First-principles data

1. gas-phase reaction Hf(NMe2)3(iPr-amd) → Hf(NMe2)3 + iPr-amd, iPr-amd: N,N'-diisopropylacetamidinato: a collision-limit estimate on ωB97M-V//PBE0-D3(BJ) (remark: not checked against measurements) log10 of the upper-bound first-order rate constant (s⁻¹) in the high-pressure limit at 200 °C -32.5, log10 of the upper-bound first-order rate constant (s⁻¹) in the high-pressure limit at 300 °C -23.1, log10 of the upper-bound first-order rate constant (s⁻¹) in the high-pressure limit at 400 °C -16.5